## In-Ga-O in the amorphous phase (In:Ga at. ratio 1:1), metal atom (of those within 4 Å) whose 1s level changes most at interstitial H (charge +1)
r2SCAN results
remark: such values missed their lab check; a learned potential made the glass; some sites include a lasting rearrangement of the glass
⁷¹Ga nuclear quadrupole coupling constant C_Q (mean absolute value, 13 sites with Ga in that position): 17.2 MHz
lower end of the range of unsigned ⁷¹Ga quadrupole couplings C_Q at 13 such gallium sites: 7.1 MHz
maximum absolute ⁷¹Ga quadrupolar coupling constant C_Q among 13 sites where that atom is Ga: 29.8 MHz
1σ site-to-site scatter of the unsigned ⁷¹Ga quadrupole coupling C_Q (e²qQ/h) for 13 sites where the atom in question is Ga: 6.2 MHz
⁷¹Ga mean absolute C_Q over 8 sites bonded to 4 O: 17.1 MHz
⁷¹Ga mean absolute C_Q over 5 sites bonded to 5 O: 17.3 MHz

## In-Ga-Zn oxide (amorphous, 4:2:3 metal atomic ratio), metal with a share of the trapped electrons at an O vacancy holding one H (charge -1; with two electrons trapped on metals)
LAK on r2SCAN geometries results
remark: such values missed their lab check; a learned potential made the glass; most sites may ionize in a larger cell; some sites include a lasting rearrangement of the glass; most sites are probably less stable than at charge +1
⁷¹Ga nuclear quadrupole coupling constant C_Q (mean absolute value, 5 sites with Ga in that position): 23.7 MHz
lower end of the range of unsigned ⁷¹Ga quadrupole couplings C_Q at 5 such gallium sites: 17.1 MHz
maximum absolute ⁷¹Ga quadrupolar coupling constant C_Q among 5 sites where that atom is Ga: 33.9 MHz
1σ site-to-site scatter of the unsigned ⁷¹Ga quadrupole coupling C_Q (e²qQ/h) for 5 sites where the atom in question is Ga: 7.5 MHz

## low-density non-crystalline InGaZnO4 (mass density 4.75 g/cm³), nearest metal to an H on metal at an O vacancy holding two H (charge 0)
HSE06 on r2SCAN geometries results
remark: such values missed their lab check; a learned potential made the glass; some sites include a lasting rearrangement of the glass
maximum absolute ⁷¹Ga quadrupolar coupling constant C_Q among 8 sites where that atom is Ga: 38.8 MHz
1σ site-to-site scatter of the unsigned ⁷¹Ga quadrupole coupling C_Q (e²qQ/h) for 8 sites where the atom in question is Ga: 11.2 MHz